Simulation summary

Crystal & Case & Functional & Remark & Energy difference ΔE relative to the rutile structure [meV per formula unit] \\
\hline
brookite TiO2 with 2 Dy for Ti and 1 O vacancy in 8 formula units & lowest arrangement found, stress-free & LDA & the same calculation in r2SCAN+rVV10 missed its lab check; the brookite cell is probably only metastable; the brookite cell is partly reconstructed; these methods wrongly put other TiO2 phases below rutile; the brookite cell's phonons weren't tested & -89.0 \\
anatase TiO$_{2}$ supercell of 8 formula units with 2 Ga and 2 Sb substituting for Ti & lowest arrangement found, stress-free & HSE06 on r2SCAN+rVV10 geometries & the same calculation in r2SCAN+rVV10 missed its lab check; these methods wrongly put other TiO2 phases below rutile & 86.4 \\
anatase TiO2 with 4 F for O and 1 Ti vacancy in 16 formula units & lowest arrangement found, stress-free & LDA & the same calculation in r2SCAN+rVV10 missed its lab check; these methods wrongly put other TiO2 phases below rutile & -13.6 \\
α-PbO2-type TiO2 with 2 In for Ti and 1 O vacancy in 8 formula units & lowest arrangement found, stress-free & r2SCAN+rVV10 & this method missed its lab check; the α-PbO2-type cell is partly reconstructed; these methods wrongly put other TiO2 phases below rutile; the α-PbO2-type cell's phonons weren't tested & 5.4 \\
TiO$_{2}$ in the anatase structure with Ti-site substitution of 4 Ge per 8 f.u. & one quasi-random cell, stress-free & r2SCAN+rVV10 & this method missed its lab check; these methods wrongly put other TiO2 phases below rutile & 116.5 \\
B-doped anatase TiO$_{2}$ with 1 B on the Ti sublattice and 1 H at interstitial sites per 8 f.u. & lowest arrangement found, stress-free & LDA & the same calculation in r2SCAN+rVV10 missed its lab check; these methods wrongly put other TiO2 phases below rutile & 11.6 \\
α-PbO$_{2}$-type (TiO$_{2}$)_8 cell with 3 Ti → Te & one quasi-random cell, stress-free & r2SCAN+rVV10 & this method missed its lab check; the α-PbO2-type cell is partly reconstructed; these methods wrongly put other TiO2 phases below rutile; the α-PbO2-type cell's phonons weren't tested & -64.1 \\
α-PbO$_{2}$ form of TiO$_{2}$ co-doped on the Ti sublattice with 1 Ga and 1 V per 8 formula units & lowest arrangement found, stress-free & GGA-PBEsol & the same calculation in r2SCAN+rVV10 missed its lab check; these methods wrongly put other TiO2 phases below rutile; the α-PbO2-type cell's phonons weren't tested & -28.5 \\
α-PbO2-type TiO2 with 4 In for Ti and 4 Sb for Ti in 8 formula units & lowest arrangement found, stress-free & GGA-PBEsol & the same calculation in r2SCAN+rVV10 missed its lab check; these methods wrongly put other TiO2 phases below rutile; the α-PbO2-type cell's phonons weren't tested & -16.4 \\
α-PbO2-type TiO2 with 1 Er for Ti and 1 Ta for Ti in 8 formula units & lowest arrangement found, stress-free & r2SCAN+rVV10 & this method missed its lab check; the α-PbO2-type cell is partly reconstructed; these methods wrongly put other TiO2 phases below rutile; the α-PbO2-type cell's phonons weren't tested & -83.2 \\
In-doped anatase TiO$_{2}$ with 1 In on the Ti sublattice and 1 H at interstitial sites per 8 f.u. & lowest arrangement found, stress-free & GGA-PBEsol & the same calculation in r2SCAN+rVV10 missed its lab check; these methods wrongly put other TiO2 phases below rutile & -11.3 \\
α-PbO2-type TiO2 with 1 Zn for Ti and 2 Ta for Ti in 8 formula units & lowest arrangement found, stress-free & r2SCAN+rVV10 & this method missed its lab check; these methods wrongly put other TiO2 phases below rutile; the α-PbO2-type cell's phonons weren't tested & -28.7 \\
α-PbO2-type TiO2 with 2 Zn for Ti and 4 Ta for Ti in 12 formula units & lowest arrangement found, stress-free & LDA & the same calculation in r2SCAN+rVV10 missed its lab check; these methods wrongly put other TiO2 phases below rutile; the α-PbO2-type cell's phonons weren't tested & -26.2 \\
α-PbO2-type TiO2 with 2 Gd for Ti and 1 O vacancy in 12 formula units & lowest arrangement found, stress-free & GGA-PBEsol & the same calculation in r2SCAN+rVV10 missed its lab check; the rutile cell is partly reconstructed; the rutile cell can't hold a distortion that may lower it; the α-PbO2-type cell is partly reconstructed; these methods wrongly put other TiO2 phases below rutile; the α-PbO2-type cell's phonons weren't tested & -82.3 \\
anatase TiO$_{2}$ supercell of 8 formula units with 1 Ca and 2 Ta substituting for Ti & lowest arrangement found, stress-free & HSE06 on r2SCAN+rVV10 geometries & the same calculation in r2SCAN+rVV10 missed its lab check; these methods wrongly put other TiO2 phases below rutile & -99.6 \\
anatase TiO$_{2}$ supercell of 8 formula units with 4 Ti replaced by Ga and 2 O vacancies & lowest arrangement found, stress-free & GGA-PBEsol & the same calculation in r2SCAN+rVV10 missed its lab check; the rutile cell is probably only metastable; the anatase cell is probably only metastable; the anatase cell is partly reconstructed; these methods wrongly put other TiO2 phases below rutile & -204.9 \\
α-PbO$_{2}$ form of TiO$_{2}$ co-doped on the Ti sublattice with 2 In and 2 Ta per 8 formula units & lowest arrangement found, stress-free & GGA-PBEsol & the same calculation in r2SCAN+rVV10 missed its lab check; these methods wrongly put other TiO2 phases below rutile; the α-PbO2-type cell's phonons weren't tested & -88.7 \\
α-PbO$_{2}$-type TiO$_{2}$ supercell (8 formula units) containing 2 Al on the Ti sublattice and 1 oxygen vacancy & lowest arrangement found, stress-free & r2SCAN+rVV10 & this method missed its lab check; a lower form of the rutile cell exists; a lower form of the α-PbO2-type cell exists; these methods wrongly put other TiO2 phases below rutile; the α-PbO2-type cell's phonons weren't tested & 10.6 \\
anatase TiO2 with 2 In for Ti and 2 Cl for O in 8 formula units & lowest arrangement found, stress-free & LDA & the same calculation in r2SCAN+rVV10 missed its lab check; the anatase cell is probably only metastable; these methods wrongly put other TiO2 phases below rutile & 71.6 \\
brookite TiO2 with 1 Sr for Ti and 1 O vacancy in 16 formula units & lowest arrangement found, stress-free & LDA & the same calculation in r2SCAN+rVV10 missed its lab check; the rutile cell is partly reconstructed; the rutile cell can't hold a distortion that may lower it; the brookite cell is partly reconstructed; these methods wrongly put other TiO2 phases below rutile; the brookite cell's phonons weren't tested & -60.2 \\
brookite TiO2 with 4 Sn for Ti in 8 formula units & one quasi-random cell, stress-free & LDA & the same calculation in r2SCAN+rVV10 missed its lab check; these methods wrongly put other TiO2 phases below rutile; the brookite cell's phonons weren't tested & 65.3 \\
anatase TiO2 with 1 Ga for Ti and 1 interstitial H in 8 formula units & lowest arrangement found, stress-free & r2SCAN+rVV10 & this method missed its lab check; these methods wrongly put other TiO2 phases below rutile & 36.1 \\
α-PbO2-type TiO2 with 1 Al for Ti and 1 Sb for Ti in 8 formula units & lowest arrangement found, stress-free & LDA & the same calculation in r2SCAN+rVV10 missed its lab check; these methods wrongly put other TiO2 phases below rutile; the α-PbO2-type cell's phonons weren't tested & -12.7 \\
α-PbO$_{2}$ form of TiO$_{2}$ co-doped on the Ti sublattice with 2 La and 1 Mo per 8 formula units & lowest arrangement found, stress-free & r2SCAN+rVV10 & this method missed its lab check; the rutile cell is partly reconstructed; the α-PbO2-type cell is partly reconstructed; these methods wrongly put other TiO2 phases below rutile; the α-PbO2-type cell's phonons weren't tested & -258.2 \\
α-PbO2-type TiO2 with 2 Al for Ti and 1 O vacancy in 12 formula units & one quasi-random cell, stress-free & LDA & the same calculation in r2SCAN+rVV10 missed its lab check; these methods wrongly put other TiO2 phases below rutile; the α-PbO2-type cell's phonons weren't tested & 0.3 \\
α-PbO2-type TiO2 with 1 Bi for Ti and 1 Ta for Ti in 8 formula units & lowest arrangement found, stress-free & r2SCAN+rVV10 & this method missed its lab check; the α-PbO2-type cell is partly reconstructed; these methods wrongly put other TiO2 phases below rutile; the α-PbO2-type cell's phonons weren't tested & -95.3 \\
TiO$_{2}$ in the anatase structure with Ti-site substitution of 2 Ce per 8 f.u. & one quasi-random cell, stress-free & HSE06 on r2SCAN+rVV10 geometries & the same calculation in r2SCAN+rVV10 missed its lab check; the rutile cell is partly reconstructed; the anatase cell is partly reconstructed; these methods wrongly put other TiO2 phases below rutile & -191.2 \\
aluminum- and fluorine-doped TiO$_{2}$ of the α-PbO$_{2}$ type (1 Al in place of titanium and 1 F in place of oxygen in 8 formula units) & lowest arrangement found, stress-free & HSE06 on r2SCAN+rVV10 geometries & the same calculation in r2SCAN+rVV10 missed its lab check; these methods wrongly put other TiO2 phases below rutile; the α-PbO2-type cell's phonons weren't tested & 11.1 \\
brookite-phase TiO$_{2}$ with 3 of the Ti sites in 8 formula units occupied by Hf & one quasi-random cell, stress-free & HSE06 on r2SCAN+rVV10 geometries & the same calculation in r2SCAN+rVV10 missed its lab check; these methods wrongly put other TiO2 phases below rutile; the brookite cell's phonons weren't tested & -37.8 \\
α-PbO2-type TiO2 with 4 Al for Ti and 2 O vacancies in 12 formula units & lowest arrangement found, stress-free & HSE06 on r2SCAN+rVV10 geometries & the same calculation in r2SCAN+rVV10 missed its lab check; the α-PbO2-type cell is probably only metastable; these methods wrongly put other TiO2 phases below rutile; the α-PbO2-type cell's phonons weren't tested & -10.0 \\
α-PbO$_{2}$ form of TiO$_{2}$ co-doped on the Ti sublattice with 1 Zn and 2 Sb per 8 formula units & lowest arrangement found, stress-free & LDA & the same calculation in r2SCAN+rVV10 missed its lab check; these methods wrongly put other TiO2 phases below rutile; the α-PbO2-type cell's phonons weren't tested & -28.9 \\
anatase TiO2 with 1 Mg for Ti and 1 O vacancy in 12 formula units & lowest arrangement found, stress-free & HSE06 on r2SCAN+rVV10 geometries & the same calculation in r2SCAN+rVV10 missed its lab check; these methods wrongly put other TiO2 phases below rutile & -97.3 \\